compound & symmetry & functional & shear modulus G [GPa] & modulus of elasticity [GPa] \\
\hline
cubic AlAgCs2F6 & Fm-3m & DFT-r2SCAN & 14 & 38 \\
hexagonal Ni6MgAs4 & P-6m2 & DFT-r2SCAN & 38 & 104 \\
orthorhombic NiB & Cmcm & DFT-r2SCAN & 121 & 317 \\
triclinic IrNiLaO6 & P1 & DFT-r2SCAN & 41 & 113 \\
Mn6ZnGaN2 & Fm-3m & DFT-r2SCAN & 73 & 183 \\
CuNi3O4 & Cmmm & r2SCAN+U & 90 & 235 \\
tetragonal GaAg2BSe4 & I-4 & DFT-r2SCAN & 15 & 43 \\
orthorhombic Co4Mn2YGe6 & Cmmm & DFT-r2SCAN & 79 & 196 \\